Computed values

When the recoil ejection of HfF2 from the surface of m-HfO<sub>2</sub>(001), bare and reconstructed, then with O replaced by 2 F at 2.8 per nm² (outward-normal kick to the whole HfF<sub>2</sub> group incl. shared ligands, 4 Hf-O and 2 F-Hf bonds to the surface, Hf 1.21 Å below the highest atom, 1.06 nm² cell, 0 K, one trajectory, 21.6 eV recoil, departing fragment = kicked atoms plus ligands that stayed on them, minus any that broke away) is calculated with r²SCAN molecular dynamics, the drag-back force on the escaping fragment at 13.4 fs is 6.45 eV/Å, the drag-back force on the escaping fragment at 24.27 fs is 6.66 eV/Å, the drag-back force on the escaping fragment at 38.31 fs is 6.00 eV/Å, the drag-back force on the escaping fragment at 55.64 fs is 5.29 eV/Å, the drag-back force on the escaping fragment at 73.23 fs is 3.56 eV/Å and the drag-back force on the escaping fragment at 92.89 fs is 2.73 eV/Å.